L10 PdZn (space group P4/mmm); GGA-PBEsol; θD from elastic constants 337.4 K
B2PAs (space group P-4m2, #115); LDA; θD from elastic constants 820.1 K